DFT results

B2 cobalt monoaluminide(110) surface (Pm3̄m), slab thickness = 12.0 Å / DFT (PBEsol) / surface energy per unit area 2.41 J m⁻²
MgZr₂O₅(001) surface (Cmcm), slab thickness = 5.2 Å / DFT (PBEsol) / surface energy per unit area 1.68 J m⁻²
HfZrTi₂N₂(100) surface (Cmmm), slab thickness = 7.0 Å / PET-OMat-S (machine-learned potential) / surface energy per unit area 1.86 J m⁻²
Ga₅P₃As₂(112̄0) surface (R3m), slab thickness = 5.9 Å / DFT (PBE) / surface energy per unit area 0.69 J m⁻²
TaNbC₂(112̄0) surface (P6̄m2), slab thickness = 9.2 Å / PET-OMAD-S (machine-learned potential) / surface energy per unit area 2.30 J m⁻²
galena (lead sulphide), (110) surface plane, slab thickness = 4.2 Å / PET-MAD-S 1.6 (machine-learned potential) / surface energy per unit area 0.22 J m⁻²
Ba₂LaTaO₆(010) surface (C2/m), slab thickness = 6.1 Å / SevenNet-l3i5 (machine-learned potential) / surface energy per unit area 0.84 J m⁻²
L11 NiCu (R-3m), (11-20) surface, 7.4 Å film / DFT (PBEsol) / surface energy per unit area 2.37 J m⁻²
Au₂CuSn₃(101̄0) surface (P3̄m1), slab thickness = 7.4 Å / DFT (PBE) (remark: doubtful: it includes the strain energy of another functional's geometry) / surface energy per unit area 0.69 J m⁻²
CsKH₂F₄(100) surface (I422), slab thickness = 14.8 Å / PBE+D3(BJ) (remark: doubtful: it includes the strain energy of another functional's geometry) / surface energy per unit area 0.18 J m⁻²
CoCu (P-6m2), (11-20) surface, 8.6 Å film / MEAM (force field) / surface energy per unit area 1.69 J m⁻²
D019 lanthanum trialuminide(0001) surface, slab thickness = 9.2 Å / WC (remark: doubtful: it includes the strain energy of another functional's geometry) / surface energy per unit area 1.24 J m⁻²